Computed values

rhombohedral GaSnTe (space group R-3m) was studied in r2SCAN+D3(BJ), where its DOS within ~0.2 eV of E_F equals 0.061 states/eV per atom.
Within r2SCAN+D3(BJ), antimony at the hafnium position in trigonal HfVS₄ (space group P-3m1) (on 1 of 6 sublattice sites) is found to have a substitutional energy of 5.44 eV.
W2Pt2AgAu (space group Imma) was studied in SCAN+rVV10 (remark: doubtful: it includes the strain energy of another functional's geometry), where its formation energy from the elements equals -0.16 eV atom⁻¹.
monoclinic Mg₃In₂SnO₈ (space group Cm) was studied in DFT-r2SCAN, where its cell parameter a equals 17.31 Å, its unit-cell edge length b equals 3.407 Å and its unit cell dimension c equals 5.888 Å.
cubic CaTcF₆(110) (space group Fm-3m) (film 8.8 angstroms in thickness) was studied in HISS+SOC, where its E_vac − E_F equals 5.72 eV.
Within MS-PBEl, Mg substituting for Sc in Sc2Mn3Al (space group R-3m) (1 in 8) is found to have a DOS within ~0.4 eV of E_F of 0.827 states/eV per atom.
Within optPBE-vdW, magnesium at the silver position in monoclinic AgCu₂AuSn₂ (space group C2/c) (on 1 of 6 sublattice sites) is found to have a DOS within ~0.4 eV of E_F of 0.339 states/eV per atom.
The (010) surface of K2BaCd2Te4 (space group C2/m) (6.9 Å film) was studied in HISS, where its ionization potential (IP) equals 3.63 eV.
Within DFT-r2SCAN, a neutral selenium interstitial in trigonal WVS₃Se (space group P3m1) (cell size N_atoms = 36) is found to have a DOS within ~0.4 eV of E_F of 0.225 states/eV per atom, a spin polarization near the Fermi level of -37.34 %, a cell spin magnetic moment of 5.477 μ_B and a maximum site-projected spin moment of 0.882 μ_B.
Chromium at the copper position in a sheet of copper germanate (on 1 of 6 sublattice sites) was studied in DFT-HSE06 (remark: doubtful), where its calculated largest energy gap near the Fermi level equals 1.483 eV.
Scandium at the molybdenum position (site 1 of 2) in trigonal TiMo₂VS₈ (space group P3m1) (on 1 of 6 sublattice sites) was studied in r2SCAN+D3(BJ), where its DOS within ~0.4 eV of E_F equals 0.298 states/eV per atom, its spin polarization near the Fermi level equals -6.12 %, its cell spin magnetic moment equals 2.874 μ_B and its maximum site-projected spin moment equals 1.008 μ_B.
Ruthenium at the cobalt position in cubic TaMnCoGa (space group F-43m) (on 1 of 8 sublattice sites) was studied in DFT-HSE06, where its calculated largest energy gap near the Fermi level equals 0.837 eV and its calculated energy gap between occupied and unoccupied states equals 0.000 eV.